Compound  Symmetry  Functional  Result
C₁₅H₁₄O₃  Pc  r²SCAN+rVV10 shifted to the HSE06 gap  zero-frequency electronic refractive index 1.94; ion-clamped dielectric constant 3.77; index of refraction at 589 nm 2.11; birefringence Δn at long wavelengths 0.698; birefringence Δn at 589 nm 0.964; Abbe number Vd 5.3
SmPrCs₂S₄  P2/m  r²SCAN+rVV10 shifted to the HSE06 gap  zero-frequency electronic refractive index 2.18; ion-clamped dielectric constant 4.76; index of refraction at 589 nm 2.29; birefringence Δn at long wavelengths 0.077; birefringence Δn at 589 nm 0.098; Abbe number Vd 13
IrNi₁₅Co₄  P4/mmm  r2SCAN meta-GGA  net spin moment 0.99 μB/atom
Rh₂CuF₁₁  Iba2  r²SCAN+U+rVV10  average Bader volume per Cu atom 10.1 Å^3; average Bader volume per Rh atom 10.2 Å^3; average Bader volume per F atom 14.2 Å^3